Calculated properties

At the r²SCAN level, LaZnInS3 (space group Pnma, No. 62) shows a volume of 24.3 Å³ per atom.